Formula, Symmetry, System, Functional, Remark, Result
zinc-blende GaAs, F-43m, "interstitial Mg, charge +2, no free-carrier scattering, 1e20 defects/cm³", HSE06 (partly with r2SCAN force constants) + T-matrix and Boltzmann transport, the same calculation in r2SCAN missed its lab check on dopants that give free carriers; the defect's scattering is probably a little low, lattice thermal conductivity at 300 K (free paths limited by boundaries to 20 nm) 5.53 W/(m K); lattice thermal conductivity at 300 K (free paths limited by boundaries to 100 nm) 11.3 W/(m K); lattice thermal conductivity at 300 K (free paths limited by boundaries to 1000 nm) 21.7 W/(m K)
3C-SiC, -, "Mo(Si), q = +2, without phonon-carrier scattering", r2SCAN + T-matrix and Boltzmann transport, this method missed its lab check on dopants that give free carriers; the defect's scattering is probably a little low; may not be converged in the phonon mesh, lattice thermal conductivity at 300 K (1e17 defects/cm³) 502 W/(m K); lattice thermal conductivity at 300 K (1e18 defects/cm³) 480 W/(m K); lattice thermal conductivity at 300 K (1e19 defects/cm³) 381 W/(m K); lattice thermal conductivity at 300 K (1e20 defects/cm³) 203 W/(m K)
c-BN, -, "O(N), defect charge +1, concentration 1e20 cm⁻³, carrier-phonon scattering not included", r2SCAN + T-matrix and Boltzmann transport, this method missed its lab check on dopants that give free carriers; the defect's scattering is probably a little low, lattice thermal conductivity at 300 K (free paths limited by boundaries to 20 nm) 61.8 W/(m K); lattice thermal conductivity at 300 K (free paths limited by boundaries to 100 nm) 176 W/(m K); lattice thermal conductivity at 300 K (free paths limited by boundaries to 1000 nm) 401 W/(m K)
corundum (Al2O3), -, "Ba(Al), charge state -1, off-center Ba, phonon-carrier scattering neglected, directionally averaged", PBEsol (partly with r2SCAN force constants) + T-matrix and Boltzmann transport, the same calculation in r2SCAN missed its lab check on dopants that give free carriers; the defect's scattering is probably a little low, lattice thermal conductivity at 300 K (1e17 defects/cm³) 36.4 W/(m K); lattice thermal conductivity at 300 K (1e18 defects/cm³) 36.1 W/(m K); lattice thermal conductivity at 300 K (1e19 defects/cm³) 33.9 W/(m K); lattice thermal conductivity at 300 K (1e20 defects/cm³) 24.2 W/(m K); lattice thermal conductivity at 300 K (1e21 defects/cm³) 10.7 W/(m K)
diamond (C), -, "Fe(i), charge state 0, 2 unpaired spins", PBEsol (partly with r2SCAN force constants) + T-matrix and Boltzmann transport, "the same calculation in r2SCAN missed its lab check; leaves out scattering by the defect's spin or reorientation; from a small supercell, whose images affect the defect strongly", lattice thermal conductivity at 300 K (1e17 defects/cm³) 2280 W/(m K); lattice thermal conductivity at 300 K (1e18 defects/cm³) 2060 W/(m K); lattice thermal conductivity at 300 K (1e19 defects/cm³) 1230 W/(m K); lattice thermal conductivity at 300 K (1e20 defects/cm³) 410 W/(m K)
AlN, -, "Mn(Al), defect conc. 1E20/cm3, q = -1, 5 unpaired e⁻, directional avg., excl. free-carrier scattering", HSE06 (partly with r2SCAN force constants) + T-matrix and Boltzmann transport, the same calculation in r2SCAN missed its lab check on dopants that give free carriers; leaves out scattering by the defect's spin or reorientation, lattice thermal conductivity at 300 K (with only the defect's mass change) 230 W/(m K)
bixbyite In2O3, Ia-3, "interstitial Zn, charge +2, no free-carrier scattering", PBEsol (partly with r2SCAN force constants) + T-matrix and Boltzmann transport, "the same calculation in r2SCAN missed its lab check on dopants that give free carriers; the defect's scattering is probably a little low; rough, as it's largely extrapolated to long waves", lattice thermal conductivity at 300 K (1e21 defects/cm³) 4.22 W/(m K)
cubic BAs, F-43m, "Ru on B's site, charge +1, no free-carrier scattering, 1e20 defects/cm³", HSE06 (partly with r2SCAN force constants) + T-matrix and Boltzmann transport, "the same calculation in r2SCAN missed its lab check on dopants that give free carriers; from a small supercell, whose images affect the defect strongly", lattice thermal conductivity at 300 K (with only the defect's mass change) 176 W/(m K); lattice thermal conductivity at 300 K (with only the defect's force-constant change) 210 W/(m K)
monoclinic Ga2O3, -, "Ni(Ga), octahedral Ga site, charge -1, 2 unpaired electrons, no free-carrier scattering, averaged over directions", PBEsol (partly with r2SCAN force constants) + T-matrix and Boltzmann transport, the same calculation in r2SCAN missed its lab check on dopants that give free carriers; the defect's scattering is probably a little low; leaves out scattering by the defect's spin or reorientation, lattice thermal conductivity at 300 K (1e17 defects/cm³) 17.0 W/(m K); lattice thermal conductivity at 300 K (1e18 defects/cm³) 17.0 W/(m K); lattice thermal conductivity at 300 K (1e19 defects/cm³) 16.9 W/(m K); lattice thermal conductivity at 300 K (1e20 defects/cm³) 16.4 W/(m K); lattice thermal conductivity at 300 K (1e21 defects/cm³) 13.6 W/(m K)
GaSb, -, "H(Sb), 1×10²⁰ cm⁻³ defects in the -2 charge state, H displaced on relaxation into an interstitial–vacancy-like pair, without phonon–carrier scattering", PBEsol (partly with r2SCAN force constants) + T-matrix and Boltzmann transport, "the same calculation in r2SCAN missed its lab check on dopants that give free carriers; the defect's scattering is probably a little low; from a small supercell, whose images affect the defect strongly; the host's gap nearly or wholly closes in this functional; rough, as an atom is too loosely held to be harmonic", lattice thermal conductivity at 300 K (free paths limited by boundaries to 20 nm) 2.29 W/(m K); lattice thermal conductivity at 300 K (free paths limited by boundaries to 100 nm) 3.35 W/(m K); lattice thermal conductivity at 300 K (free paths limited by boundaries to 1000 nm) 4.39 W/(m K)
ZnInGaO4, R3m, "Zr on Zn's site, ordered model, charge +2, no free-carrier scattering, 1e20 defects/cm³, averaged over directions", r2SCAN + T-matrix and Boltzmann transport, "this method missed its lab check on dopants that give free carriers; the defect's scattering is probably a little low; the real, disordered material conducts heat much less well", lattice thermal conductivity at 300 K (with only the defect's force-constant change) 22.2 W/(m K)
monoclinic HfO2, -, "F(O), threefold-coordinated O site, -1 charge state, free-carrier scattering neglected, defect concentration 1×10²⁰ cm⁻³, lattice parameters a < b < c", HSE06 (partly with r2SCAN force constants) + T-matrix and Boltzmann transport, the same calculation in r2SCAN missed its lab check on dopants that give free carriers; the defect's scattering is probably a little low; the change in the bonds probably reaches beyond the atoms calculated; the host's anharmonic force constants fit less well than usual, lattice thermal conductivity at 300 K (along a) 11.9 W/(m K); lattice thermal conductivity at 300 K (along b) 12.6 W/(m K); lattice thermal conductivity at 300 K (perpendicular to a and b) 10.2 W/(m K)
Si, -, "Zn(Si), charge state 0, 2 unpaired spins, defect concentration 1e20 cm⁻³", r2SCAN + T-matrix and Boltzmann transport, "this method missed its lab check; leaves out scattering by the defect's spin or reorientation; rough, as its electronic state depends on the k-points; sensitive to a small gap between the defect's levels", lattice thermal conductivity at 300 K (free paths limited by boundaries to 20 nm) 12.3 W/(m K); lattice thermal conductivity at 300 K (free paths limited by boundaries to 100 nm) 22.0 W/(m K); lattice thermal conductivity at 300 K (free paths limited by boundaries to 1000 nm) 34.1 W/(m K)
zinc-blende GeSi, -, "Zn(i), ordered approximant, zero net defect charge", HSE06 (partly with r2SCAN force constants) + T-matrix and Boltzmann transport, "the same calculation in r2SCAN missed its lab check; from a small supercell, whose images affect the defect strongly; the real, disordered material conducts heat much less well", lattice thermal conductivity at 300 K (1e17 defects/cm³) 132 W/(m K); lattice thermal conductivity at 300 K (1e18 defects/cm³) 127 W/(m K); lattice thermal conductivity at 300 K (1e19 defects/cm³) 99.8 W/(m K); lattice thermal conductivity at 300 K (1e20 defects/cm³) 51.8 W/(m K); lattice thermal conductivity at 300 K (1e21 defects/cm³) 20.1 W/(m K)
beta-Si3N4, -, "Ta(Si), defect charge +1, concentration 1e20 cm⁻³, carrier-phonon scattering not included", r2SCAN + T-matrix and Boltzmann transport, this method missed its lab check on dopants that give free carriers; the defect's scattering is probably a little low; this method makes the pure crystal's conductivity far too high, lattice thermal conductivity at 300 K (perpendicular to c) 45.5 W/(m K); lattice thermal conductivity at 300 K (along c) 88.2 W/(m K)
MgO, Fm-3m, "interstitial Zn, charge +2, no free-carrier scattering", r2SCAN + T-matrix and Boltzmann transport, this method missed its lab check on dopants that give free carriers; the defect's scattering is probably a little low, lattice thermal conductivity at 300 K (1e17 defects/cm³) 53.7 W/(m K); lattice thermal conductivity at 300 K (1e18 defects/cm³) 53.1 W/(m K); lattice thermal conductivity at 300 K (1e19 defects/cm³) 48.6 W/(m K); lattice thermal conductivity at 300 K (1e20 defects/cm³) 31.5 W/(m K); lattice thermal conductivity at 300 K (1e21 defects/cm³) 11.9 W/(m K)